DFT results

According to OFR2, OPt (Fm3̄m, cubic) has an electronic DOS in a window of about ±0.2 eV centered on the Fermi energy of 0.564 states/eV per atom, a ⟨vF⟩ of 7.971 10⁵ m/s and a relative energy E_rel (reference: P42/m structure) of 740.7 meV per atom.
According to LAK, Ge₂IrRhSr (I4̄m2, tetragonal) has an electronic DOS in a window of about ±0.2 eV centered on the Fermi energy of 0.248 states/eV per atom.
According to GGA-PBEsol, SSe₂Sn₄Te (P4/mmm, tetragonal) (with the lattice vectors of Ge₄SSe₂Te) (remark: doubtful) has an electronic DOS in a window of about ±0.2 eV centered on the Fermi energy of 0.151 states/eV per atom.
According to GGA-PBEsol, eta-AuSn₄ (Ccce, orthorhombic) ([100]–[010] shear strain: +2.25%) has an electronic DOS in a window of about ±0.2 eV centered on the Fermi energy of 0.438 states/eV per atom and a shear stress component of 0.013 GPa.
According to revTPSS, HgSSnTe (P4/mmm, tetragonal) (under an applied pressure of 2 GPa) has an electronic DOS in a window of about ±0.2 eV centered on the Fermi energy of 0.242 states/eV per atom and a ⟨vF⟩ of 8.074 10⁵ m/s.
According to BEEF-vdW, CoFeMn₂ (Amm2, orthorhombic) (ε_biax = +1% in the (001) plane, all other strains zero) has an electronic DOS in a window of about ±0.2 eV centered on the Fermi energy of 1.371 states/eV per atom.
According to GGA-PBEsol, As₂LiPdSr₂ (P6̄m2, hexagonal) (under uniaxial strain of +1% in the [010] direction, other dimensions fixed) has an electronic DOS in a window of about ±0.2 eV centered on the Fermi energy of 0.591 states/eV per atom, an E_strain of 0.859 meV per atom and a uniaxial stress σ (positive in tension) of 1.193 GPa.
At the HSE06 level, Ir₇Sn (Fm3̄m, cubic) (remark: doubtful) shows an electronic DOS in a window of about ±0.2 eV centered on the Fermi energy of 0.733 states/eV per atom.
At the TM level, CuPt₂Zn (Fm3̄m, cubic) shows an electronic DOS in a window of about ±0.2 eV centered on the Fermi energy of 0.174 states/eV per atom, a ⟨vF⟩ of 9.761 10⁵ m/s and a relative energy E_rel (reference: I4/mmm structure) of 1.01 meV per atom.
At the HSE06 level, A15 V3Ge (Pm-3n) (-1.5% uniaxial strain along [110]) shows an electronic DOS in a window of about ±0.2 eV centered on the Fermi energy of 0.914 states/eV per atom.
At the LDA level, Ta2MoS4Se2 (P-6m2) (+3% biaxial strain in the (0001) plane, other dimensions held) shows an electronic DOS in a window of about ±0.2 eV centered on the Fermi energy of 0.609 states/eV per atom, an E_strain of 25.46 meV per atom and a mean in-plane stress (negative in compression) of 6.803 GPa.
At the LDA level, B₆Hf₂Mg (P6/mmm, hexagonal) shows an electronic DOS in a window of about ±0.2 eV centered on the Fermi energy of 0.158 states/eV per atom.
According to r2SCAN-L, CoIr₅Ta₂ (Amm2, orthorhombic) (ε_biax = +1% in the (001) plane, all other strains zero) has an electronic DOS in a window of about ±0.2 eV centered on the Fermi energy of 0.493 states/eV per atom.
According to LDA, LuOs2Ge2 (I4/mmm) has an electronic DOS in a window of about ±0.2 eV centered on the Fermi energy of 0.604 states/eV per atom.
According to rev-vdW-DF2, TaSnSSe3 (P3m1) has an electronic DOS in a window of about ±0.2 eV centered on the Fermi energy of 0.381 states/eV per atom.
According to r2SCAN+D3(BJ), Hf₂S₆V (R3̄, rhombohedral) (ε_biax = +3% in the (0001) plane, all other strains zero) has an electronic DOS in a window of about ±0.2 eV centered on the Fermi energy of 0.409 states/eV per atom, a spin polarisation in the vicinity of the Fermi level of 87.85 % and a maximum atom-resolved spin moment of 1.266 μ_B.